DFT results

compound  symmetry  case  functional  remark  result  experimental value
CuInTe2  I-42d, tetragonal  Zr substitutional on In (Zr_In), 1 in 10  HSE06  doubtful  substitution energy -0.03 eV  -
triclinic iron pyroborate (Fe<sub>2</sub>B<sub>2</sub>O<sub>5</sub>)  P-1  zinc replacing boron (site 1 of 2), 1/8 substitution  r2SCAN  -  electronic DOS in a window of about ±0.4 eV centered on the Fermi energy 0.208 states/eV per atom; spin polarisation near the Fermi level -100 %; total spin moment m_s of the cell 33 μB; largest local spin magnetic moment μ_spin 3.647 μB  -
In4Pd3Pt  R3, rhombohedral  neutral Pd-on-In antisite (Pd_In) (next to 6 In, 6 Pd and 1 Pt), 32-atom cell  r2SCAN  -  average outward displacement of the defect's nearest neighbors -0.022 angstrom; largest host-atom relaxation distance 0.187 angstrom  -
BaGa2MgZn  I-4m2, tetragonal  (100)-oriented surface, 9.1 Å film  r2SCAN  -  electronic DOS in a window of about ±0.2 eV centered on the Fermi energy 0.532 states/eV per atom  -
MgMo2Si2  P4/mbm, tetragonal  neutral O interstitial defect (O_i), 30-atom cell, from the pure elements  PBEsol  -  defect formation enthalpy ΔH_f -1.19 eV  -
KLaNaNbO5  P4/nmm, tetragonal  Mo substitutional on Nb (Mo_Nb), 1 in 4  CAM-B3LYP  doubtful  calculated width of the largest electronic gap close to E_F 5.677 eV  -
ordered SnSe0.5Te0.5  I4_1/amd, tetragonal  -  r2SCAN  -  theoretical density 6.173 g/cc; average nearest-neighbor distance ⟨d_NN⟩ 3.012 angstrom; unit-cell edge length a 6.217 angstrom; lattice constant c 12.36 angstrom; mean bond length at the Sn site for 6-fold coordination 3.104 angstrom  -
AlCTa2  R3m, rhombohedral  (11-20)-oriented surface, 7.7 Å film  r2SCAN  -  surface energy σ 2.97 J/m^2  -
Ir  I4/mmm, tetragonal  substitutional Re atom (Re_Ir), 1 in 36  WC  -  electronic DOS in a window of about ±0.4 eV centered on the Fermi energy 0.930 states/eV per atom  -
Au11BaZn  C2/m, monoclinic  In substitutional on Au (In_Au) (next to 8 Au and 2 Zn), 9.09% In  r2SCAN  -  unit-cell edge length a 5.577 angstrom; b 12.62 angstrom; lattice constant c 7.792 angstrom; mean distance between the dopant and its 10 nearest neighbours 2.818 angstrom; per-atom volume change ΔV/V_0 2.263 %  -
IrGe4  P3121  In substituting for Ge (site 2 of 3), 1 in 24  PBEsol  -  substitution energy 0.50 eV  -
Mo5Ta3  Im-3m, cubic  neutral H interstitial defect (H_i), 32-atom cell  PBEsol  -  electronic DOS in a window of about ±0.4 eV centered on the Fermi energy 0.549 states/eV per atom  -
ordered Hf0.2Zr0.8C  C2/m, monoclinic  neutral C vacancy defect (Vac_C) (site 3 of 3), 30-atom cell  HSE06  -  electronic DOS in a window of about ±0.4 eV centered on the Fermi energy 0.105 states/eV per atom  -
Sb3Sr4  I-43d, cubic  neutral Sb-on-Sr antisite (Sb_Sr), 28-atom cell  r2SCAN  -  average outward displacement of the defect's nearest neighbors -0.063 angstrom; largest host-atom relaxation distance 0.386 angstrom  -
Hf3TaSe8  P-3m1  neutral Hf vacancy (site 2 of 2), 36-atom cell, from the pure elements  optB88-vdW  doubtful: it includes the strain energy of another functional's geometry  defect formation enthalpy ΔH_f 7.26 eV  -
AlN  Fm-3m, cubic  Cl substitutional on N (Cl_N), 3.7% Cl  HSE06  doubtful: the moment doesn't fit the electron count, so bands are partly filled on this k-mesh  calculated width of the largest electronic gap close to E_F 4.556 eV; calculated gap between the highest occupied and lowest unoccupied levels 0.000 eV; total spin moment m_s of the cell 1.25 μB; largest local spin magnetic moment μ_spin 0.080 μB  undoped AlN (2H, P63mc): band gap = 6.2 eV (300 K)
Al5Ga2InP8  Pm, monoclinic  -  PBEsol  -  calculated width of the largest electronic gap close to E_F 1.449 eV; calculated gap between the highest occupied and lowest unoccupied levels 1.449 eV  -
AgSe2O5  P-1  neutral O vacancy (site 5 of 5), 32-atom cell  rVV10  -  total spin moment m_s of the cell 0.000 μB; largest local spin magnetic moment μ_spin 0.111 μB  -
Heusler Au2ErIn  -  neutral In vacancy defect (Vac_In), 32-atom cell  PBEsol  -  average outward displacement of the defect's nearest neighbors 0.012 angstrom; largest host-atom relaxation distance 0.042 angstrom  -
Al3Cu2NiY3  P-62m, hexagonal  -  r2SCAN  -  V/N 18.8 A^3/atom  -
BaN3W  P1, triclinic  S substitutional on N (S_N) (site 5 of 6), 1 in 18  r2SCAN  -  substitution energy 0.31 eV  -
YScPd  P-62m  -  r2SCAN+SOC  -  electronic DOS in a window of about ±0.2 eV centered on the Fermi energy 1.128 states/eV per atom  -
GeMg2O6Si  C2/m, monoclinic  -  PBEsol  -  V/N 8.7 A^3/atom  -
BeMg3Po4  P-43m, cubic  -  HSE06  -  formation energy per atom -0.60 eV/atom  -